crystal; space group; system; functional; remark; pairwise interaction energy ΔE_int (positive = repulsive) [eV]
Ni8PtSi3; P1, no. 1; closely spaced impurity pair; HSE06; doubtful: it includes the strain energy of another functional's geometry; -0.298
Hf13Re2Te10; I4, no. 79; well-separated dopants; r²SCAN+rVV10; doubtful; 1.225
Cr7Co; Im-3m; far pair; r²SCAN; doubtful: the cells may be in different spin or electronic states, so their differences needn't come from the stated change; 3.708
Hf2W10Mo9C21; P31m, no. 157; closely spaced impurity pair; r²SCAN; doubtful; 0.140
Mn3Al9Ga; C2/m; middle pair; HSE06; doubtful: it includes the strain energy of another functional's geometry; 0.109
La3NiInSbS6; P1, no. 1; mid pair; r²SCAN+rVV10; "not the ground state; doubtful: the reference from which the result counts may be unsound"; -2.551
Nb4TaIr11; P4/mmm, no. 123; mid pair; mBEEF; doubtful: it includes the strain energy of another functional's geometry; -0.339
Cd9Se3Te5S; P31m, no. 157; mid pair; SCAN; doubtful: it includes the strain energy of another functional's geometry; -0.046